Computed values

At the r²SCAN+rVV10 on r²SCAN geometries level, (0001) cleavage with Co replacing Ru atoms at the fracture plane in hexagonal Ru [P6_3/mmc] (7.9 Co atoms/nm² (1 per 2 primitive surface cells), charge-neutral supercell, cleaved between atomic layers 2.13 Å apart) (remark: not checked against measurements) shows a W_sep(with Co) − W_sep(pure) per Co atom for rigid cleavage of -0.45 eV, a maximum traction under rigid separation (estimated at the r2SCAN peak-traction opening) of 38.5 GPa and a relative shift of the maximum traction from the pure-crystal value, estimated at the opening of maximum traction in r2SCAN of -8.3 %.